formula	system	theory	remark	result
t-phase ZrO2 (P42/nmc) with 3.12% Ba (cation-site basis) and 1.56% compensating O vacancies (O-site basis)	Zr31BaO63 SQS supercell, one configuration, matched to the polar phase's (111) plane at +3% biaxial strain, own lowest-energy orientation	r2SCAN+rVV10	the tetragonal cell is distorted, and is tetragonal only on average	effective coordination number around Ba 7.5; average bond length of Ba 2.626 Å; effective coordination number around Zr 6.3; average bond length of Zr 2.143 Å; effective coordination number around O 3.2; average bond length of O 2.148 Å
tetragonal (P42/nmc) HfO2 with Ba on 3.12% of the cation sites and compensating vacancies on 1.56% of the O sites	clamped to the polar phase's (001) plane at -1% biaxial strain, in its own lowest orientation, one quasi-random Hf31BaO63 cell	r2SCAN+rVV10	the tetragonal cell is distorted, and is tetragonal only on average	effective coordination number around Ba 8.4; average bond length of Ba 2.619 Å; effective coordination number around Hf 6.7; average bond length of Hf 2.132 Å; effective coordination number around O 3.3; average bond length of O 2.136 Å